{"formula": "the reactant complex of the gas-phase ligand exchange Hf(N(CH3)2)4 + SiCl4 → Hf(N(CH3)2)3Cl + SiCl3N(CH3)2", "case": "singlet", "xc": "ωB97X-D3(BJ)", "entropy at 298 K and 1 bar relative to the separated reactants [J/(mol K)]": -224.7, "Hf-Cl distance (additional bond between the two reactants) [Å]": 2.83, "Hf-Cl Mayer bond order (additional bond between the two reactants)": 0.29, "total Hirshfeld charge on the first reactant's atoms [e]": 0.04}
{"formula": "the reactant complex of the gas-phase protolysis Al(CH3)ClF + HF → AlClF2 + CH4", "case": "singlet", "xc": "ωB97X-D3(BJ)", "entropy at 298 K and 1 bar relative to the separated reactants [J/(mol K)]": -129.5, "total Hirshfeld charge on the first reactant's atoms [e]": -0.17}
{"formula": "product complex of the gas-phase ligand exchange TiHCpCl2 + SiH4 → TiH2CpCl + SiH3Cl", "case": "singlet", "xc": "ωB97X-D3(BJ)", "entropy at 298 K and 1 bar relative to the separated reactants [J/(mol K)]": -149.9, "Ti-Si distance (additional bond between the two reactants) [Å]": 2.66, "Ti-Si Mayer bond order (additional bond between the two reactants)": 0.48, "Ti-H distance (additional bond between the two reactants) [Å]": 1.76, "Ti-H Mayer bond order (additional bond between the two reactants)": 0.41, "total Hirshfeld charge on the first reactant's atoms [e]": -0.03}
{"formula": "intermediate in the gas-phase exchange of ligands between TaF5 and In(CH3)3 to give Ta(CH3)F4 and In(CH3)2F", "case": "singlet, with both the old and the new bonds", "xc": "ωB97X-D3(BJ)", "entropy at 298 K and 1 bar relative to the separated reactants [J/(mol K)]": -182.9, "total Hirshfeld charge on the first reactant's atoms [e]": -0.24}
{"formula": "intermediate in the gas-phase exchange of ligands between Rh(CH2CHCH2)3 and Zn(C2H5)2 to give Rh(CH2CHCH2)2(C2H5) and Zn(CH2CHCH2)(C2H5)", "case": "singlet, with both the old and the new bonds, off the path", "xc": "ωB97X-D3(BJ)", "entropy at 298 K and 1 bar relative to the separated reactants [J/(mol K)]": -204.7, "Rh-Zn distance (additional bond between the two reactants) [Å]": 2.53, "Rh-Zn Mayer bond order (additional bond between the two reactants)": 0.19, "C-Zn distance (shorter additional bond between the two reactants) [Å]": 2.60, "C-Zn Mayer bond order (shorter additional bond between the two reactants)": 0.21, "C-Zn distance (longer additional bond between the two reactants) [Å]": 2.61}
{"formula": "post-reactive complex in the gas-phase abstraction reaction of GaF3 with GeH3 to give GaF2 and GeH3F", "case": "doublet", "xc": "ωB97X-D3(BJ)", "entropy at 298 K and 1 bar relative to the separated reactants [J/(mol K)]": -129.0, "total Hirshfeld charge on the first reactant's atoms [e]": -0.35, "net spin population on the first reactant's atoms": 0.99}
{"formula": "entrance-channel complex of the gas-phase TaH3I2 + AlH3 → TaH4I + AlH2I exchange reaction", "case": "singlet", "xc": "ωB97X-D3(BJ)", "entropy at 298 K and 1 bar relative to the separated reactants [J/(mol K)]": -176.4, "Ta-Al distance (additional bond between the two reactants) [Å]": 2.53, "Ta-Al Mayer bond order (additional bond between the two reactants)": 0.66, "Ta-H distance (additional bond between the two reactants) [Å]": 1.95, "Ta-H Mayer bond order (additional bond between the two reactants)": 0.40, "H-Al distance (additional bond between the two reactants) [Å]": 1.69}
{"formula": "pre-reactive complex for the protonolysis reaction Ti(NH2)F3 + NH3 → Ti(NH2)2F2 + HF in the gas phase", "case": "singlet", "xc": "ωB97X-D3(BJ)", "entropy at 298 K and 1 bar relative to the separated reactants [J/(mol K)]": -151.4, "total Hirshfeld charge on the first reactant's atoms [e]": -0.27}
{"formula": "reactant-complex minimum on the gas-phase potential energy surface for the silylation NiCl2 + SiHCl3 → Ni(SiCl3)Cl + HCl", "case": "triplet", "xc": "ωB97X-D3(BJ)", "entropy at 298 K and 1 bar relative to the separated reactants [J/(mol K)]": -126.5, "Ni-Cl distance (additional bond between the two reactants) [Å]": 2.42, "Ni-Cl Mayer bond order (additional bond between the two reactants)": 0.38, "total Hirshfeld charge on the first reactant's atoms [e]": -0.18, "net spin population on the first reactant's atoms": 1.94}
{"formula": "post-reactive complex in the gas-phase abstraction reaction of Hf(CH3O)4 with NH2 to give Hf(CH3O)3(HCHO) and NH3", "case": "doublet", "xc": "ωB97X-D3(BJ)", "entropy at 298 K and 1 bar relative to the separated reactants [J/(mol K)]": -137.4, "Hf-N distance (additional bond between the two reactants) [Å]": 2.41, "Hf-N Mayer bond order (additional bond between the two reactants)": 0.34, "total Hirshfeld charge on the first reactant's atoms [e]": -0.09, "net spin population on the first reactant's atoms": 0.99}
{"formula": "entrance-channel complex of the gas-phase Hf(CH3)Cl3 + Al(CH3)3 → Hf(CH3)2Cl2 + Al(CH3)2Cl exchange reaction", "case": "singlet", "xc": "ωB97X-D3(BJ)", "entropy at 298 K and 1 bar relative to the separated reactants [J/(mol K)]": -207.5, "Hf-Al distance (additional bond between the two reactants) [Å]": 2.63, "Hf-Al Mayer bond order (additional bond between the two reactants)": 0.28, "Hf-C distance (additional bond between the two reactants) [Å]": 2.54, "Hf-C Mayer bond order (additional bond between the two reactants)": 0.44, "C-Al distance (additional bond between the two reactants) [Å]": 2.04}
{"formula": "gas-phase adduct of Mo(C6H6)(CO)2 with Si2H6 preceding oxidative addition to form Mo(C6H6)(SiH3)2(CO)2", "case": "singlet", "xc": "ωB97X-D3(BJ)", "entropy at 298 K and 1 bar relative to the separated reactants [J/(mol K)]": -165.1, "Mo-H distance (additional bond between the two reactants) [Å]": 1.72, "Mo-H Mayer bond order (additional bond between the two reactants)": 0.59, "total Hirshfeld charge on the first reactant's atoms [e]": 0.25}